Computed values

Compound; System; Method; Remark; Δρ_⊥/ρ_0 (orbital, averaged over three axes, Bλ = 100 T·nm) [%]; Δρ_⊥/ρ_0 (orbital, averaged over three axes, Bλ = 1000 T·nm) [%]; Orbital magnetoresistance with field parallel to current (average of three axes, B times mean free path = 100 T nm) [%]; Orbital magnetoresistance with field parallel to current (average of three axes, B times mean free path = 1000 T nm) [%]
filled β-Mn-type Pd₂Mo₃N; r2SCAN-relaxed structure; r2SCAN + spin-orbit coupling + Boltzmann transport with a constant mean free path; not checked against measurements; 4.4; 95; 2.3; 23